Calculated properties

aqueous conversion of [Ce(H2PO2)(H2O)7]²⁺ (dodecahedral, doublet, ligand bound by 1 O) to [Ce(H2PO2)(H2O)6]²⁺ (pentagonal bipyramidal, doublet, ligand bound by 1 O), balanced by liquid water; ligand, in any protonation state: hypophosphite by LC-ωPBE-D3(BJ)/SMD//B3LYP-D4 with no outer waters (remark: not checked against measurements) -> ΔG° at 25 °C 6.2 kJ mol⁻¹
aqueous conversion of [Hg(C2O4)2(H2O)2]²⁻ (distorted square pyramidal, singlet, ligand bound by 3 carboxyl O) to [Hg(C2O4)2]²⁻ (tetrahedral, singlet, ligand bound by 4 carboxyl O), balanced by liquid water; ligand, in any protonation state: oxalate by r²SCAN-D4/SMD//B3LYP-D4 with no outer waters (remark: not checked against measurements) -> ΔG° at 25 °C -7.5 kJ mol⁻¹
the aqueous conversion of [Zr(C5H7O2)2(OH)2] (distorted octahedral, singlet, ligand bound by 4 carbonyl O) to [Zr(C5H7O2)2(OH)2(H2O)] (pentagonal bipyramidal, singlet, ligand bound by 4 carbonyl O), balanced by liquid water; ligand, in any protonation state: acetylacetonate by PBE0-D3(BJ)/SMD//B3LYP-D4 with no outer waters (remark: not checked against measurements) -> ΔG° at 25 °C 21.7 kJ mol⁻¹
aqueous conversion of [AsO2(C2O4)(OH)]²⁻ (distorted tetrahedral, singlet, ligand bound by 1 carboxyl O) to [As(C2O4)(OH)5]²⁻ (octahedral, singlet, ligand bound by 1 carboxyl O), balanced by liquid water; ligand, in any protonation state: oxalate by r²SCAN-D4/SMD//B3LYP-D4 with no outer waters (remark: not checked against measurements) -> ΔG° at 25 °C 13.2 kJ mol⁻¹
aqueous conversion of [Sr(H3SiO4)(OH)(H2O)6] (distorted dodecahedral, singlet, ligand bound by 1 OH, protonated at O ×2 and coordinated O) to [Sr(H2SiO4)(H2O)6] (dodecahedral, singlet, ligand bound by 2 O, protonated at O ×2), balanced by liquid water; ligand, in any protonation state: silicate by LC-ωPBE-D3(BJ)/SMD//B3LYP-D4 with no outer waters (remark: not checked against measurements) -> ΔG° at 25 °C -1.1 kJ mol⁻¹
aqueous conversion of [Co(C2H3O2)(OH)(H2O)4]⁺ (octahedral, singlet, ligand bound by 1 carboxyl O) to [Co(C2H3O2)(OH)(H2O)3]⁺ (octahedral, singlet, ligand bound by 2 carboxyl O), balanced by liquid water; ligand, in any protonation state: acetate by ωB97M-V/SMD//B3LYP-D4 with no outer waters (remark: not checked against measurements) -> ΔG° at 25 °C 6.9 kJ mol⁻¹
aqueous conversion of [Fe(H3SiO4)(OH)(H2O)4] (octahedral, quintet, ligand bound by 1 O, protonated at O ×3) to [Fe(H3SiO4)(OH)(H2O)2] (tetrahedral, quintet, ligand bound by 1 O, protonated at O ×3), balanced by liquid water; ligand, in any protonation state: silicate by LC-ωPBE-D3(BJ)/SMD//B3LYP-D4 with no outer waters (remark: not checked against measurements) -> ΔG° at 25 °C -18.3 kJ mol⁻¹
aqueous conversion of [Sr(C2O4)(OH)(H2O)5]⁻ (distorted dodecahedral, singlet, ligand bound by 2 carboxyl O) to [Sr(C2O4)(OH)(H2O)4]⁻ (capped trigonal prismatic, singlet, ligand bound by 2 carboxyl O), balanced by liquid water; ligand, in any protonation state: oxalate by LC-ωPBE-D3(BJ)/SMD//B3LYP-D4 with no outer waters (remark: not checked against measurements) -> ΔG° at 25 °C -2.4 kJ mol⁻¹
the aqueous conversion of [Pd(C2H6NO)(H2O)2]⁺ (square planar, singlet, ligand bound by 1 alcohol O and 1 amine N) to [Pd(C2H7NO)(OH)(H2O)]⁺ (square planar, singlet, ligand bound by 1 alcohol OH and 1 amine N, protonated at coordinated alcohol O), balanced by liquid water; ligand, in any protonation state: ethanolamine by LC-ωPBE-D3(BJ)/SMD//B3LYP-D4 with no outer waters (remark: not checked against measurements) -> ΔG° at 25 °C 4.8 kJ mol⁻¹
aqueous conversion of [Al(C9H6NO)(H2O)4]²⁺ (octahedral, singlet, ligand bound by 1 phenolic O and 1 ring N) to [Al(C9H7NO)(OH)(H2O)4]²⁺ (octahedral, singlet, ligand bound by 1 phenolic O, protonated at ring N), balanced by liquid water; ligand, in any protonation state: 8-hydroxyquinolinate by ωB97M-V/SMD//B3LYP-D4 with 12 explicit outer waters and a learned potential's vibrations (remark: not checked against measurements; unsure by about 10 kJ/mol) -> ΔG° at 25 °C 11.0 kJ mol⁻¹
aqueous conversion of [Y(C3H3O4)(H2O)7]²⁺ (square antiprismatic, singlet, ligand bound by 1 carboxyl O, protonated at carboxyl O) to [Y(C3H3O4)(H2O)8]²⁺ (tricapped trigonal prismatic, singlet, ligand bound by 1 carboxyl O, protonated at carboxyl O), balanced by liquid water; ligand, in any protonation state: malonate by PBE0-D3(BJ)/SMD//B3LYP-D4 with no outer waters (remark: not checked against measurements) -> ΔG° at 25 °C 25.9 kJ mol⁻¹
aqueous conversion of [Zn(NO3)3(H2O)3]⁻ (octahedral, singlet, ligand bound by 3 O) to [Zn(NO3)3(H2O)]⁻ (tetrahedral, singlet, ligand bound by 3 O), balanced by liquid water; ligand, in any protonation state: nitrate by ωB97M-V/SMD//B3LYP-D4 with 12 explicit outer waters and a learned potential's vibrations (remark: not checked against measurements; unsure by about 10 kJ/mol) -> ΔG° at 25 °C 31.0 kJ mol⁻¹
aqueous conversion of [FeCl2(OH)(H2O)2]⁻ (trigonal bipyramidal, quintet) to [FeCl2(OH)]⁻ (trigonal planar, quintet), balanced by liquid water by LC-ωPBE-D3(BJ)/SMD//B3LYP-D4 with no outer waters (remark: not checked against measurements) -> ΔG° at 25 °C -1.8 kJ mol⁻¹
aqueous conversion of [V(NH2OH)(H2O)5]³⁺ (octahedral, triplet, ligand bound by 1 O on N, protonated at amine N) to [V(NH2OH)(H2O)6]³⁺ (capped trigonal prismatic, triplet, ligand bound by 1 O on N, protonated at amine N), balanced by liquid water; ligand, in any protonation state: hydroxylamine by ωB97M-V/SMD//B3LYP-D4 with no outer waters (remark: not checked against measurements) -> ΔG° at 25 °C 36.4 kJ mol⁻¹
aqueous conversion of [Zn(C6H12NO4)(H2O)2]⁺ (distorted octahedral, singlet, ligand bound by 2 alcohol OH, 1 amine N and 1 carboxyl O, protonated at coordinated alcohol O ×2) to [Zn(C6H12NO4)(H2O)]⁺ (trigonal bipyramidal, singlet, ligand bound by 2 alcohol OH, 1 amine N and 1 carboxyl O, protonated at coordinated alcohol O ×2), balanced by liquid water; ligand, in any protonation state: bicinate by LC-ωPBE-D3(BJ)/SMD//B3LYP-D4 with no outer waters (remark: not checked against measurements) -> ΔG° at 25 °C 8.1 kJ mol⁻¹
aqueous conversion of [Pt(C3H2O4)(OH)2(H2O)2] (octahedral, singlet, ligand bound by 2 carboxyl O) to [Pt(C3H3O4)(OH)3(H2O)2] (octahedral, singlet, ligand bound by 1 carboxyl O, protonated at carboxyl O), balanced by liquid water; ligand, in any protonation state: malonate by ωB97M-V/SMD//B3LYP-D4 with no outer waters (remark: not checked against measurements) -> ΔG° at 25 °C 16.6 kJ mol⁻¹
aqueous conversion of [Pb(C2HO4)(H2O)2]⁺ (pyramidal, with the ion at the apex, singlet, ligand bound by 2 carboxyl O, protonated at carboxyl O) to [Pb(C2HO4)(H2O)6]⁺ (pentagonal bipyramidal, singlet, ligand bound by 1 carboxyl O, protonated at carboxyl O), balanced by liquid water; ligand, in any protonation state: oxalate by ωB97M-V/SMD//B3LYP-D4 with 12 explicit outer waters and a learned potential's vibrations (remark: not checked against measurements; unsure by about 10 kJ/mol) -> ΔG° at 25 °C 16.0 kJ mol⁻¹
aqueous conversion of [Mn(C6H5O2)(H2O)4]⁺ (octahedral, sextet, ligand bound by 1 phenolic O and 1 phenolic OH, protonated at coordinated phenolic O) to [Mn(C6H5O2)(H2O)5]⁺ (octahedral, sextet, ligand bound by 1 phenolic O, protonated at phenolic O), balanced by liquid water; ligand, in any protonation state: catecholate by LC-ωPBE-D3(BJ)/SMD//B3LYP-D4 with no outer waters (remark: not checked against measurements) -> ΔG° at 25 °C 24.9 kJ mol⁻¹
aqueous conversion of [Ti(NO3)(H2O)5]²⁺ (pentagonal bipyramidal, doublet, ligand bound by 2 O) to [Ti(NO3)(H2O)6]²⁺ (square antiprismatic, doublet, ligand bound by 2 O), balanced by liquid water; ligand, in any protonation state: nitrate by ωB97M-V/SMD//B3LYP-D4 with no outer waters (remark: not checked against measurements) -> ΔG° at 25 °C 20.8 kJ mol⁻¹
the aqueous conversion of [Cu(C10H8N2)(H2O)4]²⁺ (octahedral, doublet, ligand bound by 2 ring N) to [Cu(C10H8N2)(H2O)3]²⁺ (square pyramidal, doublet, ligand bound by 2 ring N), balanced by liquid water; ligand, in any protonation state: 2,2′-bipyridine by PBE0-D3(BJ)/SMD//B3LYP-D4 with no outer waters (remark: not checked against measurements) -> ΔG° at 25 °C 2.8 kJ mol⁻¹
aqueous conversion of [Cu(C5H7O2)2(H2O)2] (octahedral, doublet, ligand bound by 4 carbonyl O) to [Cu(C5H7O2)2(H2O)] (square pyramidal, doublet, ligand bound by 4 carbonyl O), balanced by liquid water; ligand, in any protonation state: acetylacetonate by PBE0-D3(BJ)/SMD//B3LYP-D4 with no outer waters (remark: not checked against measurements) -> ΔG° at 25 °C -9.6 kJ mol⁻¹
the aqueous conversion of [WO2(C6H5O)(OH)2]⁻ (trigonal bipyramidal, singlet, ligand bound by 1 phenolic O) to [WO3(C6H5O)]⁻ (tetrahedral, singlet, ligand bound by 1 phenolic O), balanced by liquid water; ligand, in any protonation state: phenolate by LC-ωPBE-D3(BJ)/SMD//B3LYP-D4 with no outer waters (remark: not checked against measurements) -> ΔG° at 25 °C -5.5 kJ mol⁻¹
aqueous conversion of [Bi(C6H4O2)(OH)(H2O)2] (square pyramidal, singlet, ligand bound by 2 phenolic O) to [Bi(C6H4O2)(OH)(H2O)3] (octahedral, singlet, ligand bound by 2 phenolic O), balanced by liquid water; ligand, in any protonation state: catecholate by ωB97M-V/SMD//B3LYP-D4 with 12 explicit outer waters and a learned potential's vibrations (remark: not checked against measurements; unsure by about 10 kJ/mol) -> ΔG° at 25 °C 9.0 kJ mol⁻¹
aqueous conversion of [Zr(C4H5NO4)(OH)2(H2O)2] (distorted pentagonal bipyramidal, singlet, ligand bound by 1 amine N and 2 carboxyl O) to [Zr(C4H6NO4)(OH)3(H2O)2] (octahedral, singlet, ligand bound by 1 carboxyl O, protonated at amine N), balanced by liquid water; ligand, in any protonation state: L-aspartate by r²SCAN-D4/SMD//B3LYP-D4 with no outer waters (remark: not checked against measurements) -> ΔG° at 25 °C 5.8 kJ mol⁻¹